interstitial O near the interface of amorphous Al2O3 on monolayer MoS2, 5.5 Å into the amorphous Al2O3 from interface 1, bonded to 2 Al + 1 O at charge +1, bonded to 3 Al at charge -2 / TASK (remark: one site in one model; the glass itself may hold the carrier; not converged with the cell's size; its depth differs with its charge; the same calculation in HSE06 missed its lab check) / ε(0/-2) − E_VBM (monolayer MoS2) 0.59 eV
H_i near the a-SiO2/1L-MoS2 interface, 0.4 Å into monolayer MoS2 from interface 2, bonded to 1 O in charge state +1 and to 1 S in charge state -1 / HSE06+D3(BJ) (remark: one site in one model; a metastable level; includes a wider rearrangement of the stack; this method missed its lab check) / ε(+1/0) − E_VBM (monolayer MoS2) 1.93 eV / (+1/0) charge transition level relative to the monolayer MoS2 CBM, measured downward 0.19 eV / +1/0 trap level above the valence band edge of amorphous SiO2 4.71 eV / E_C − E_t (+1/0, a-SiO2) 2.76 eV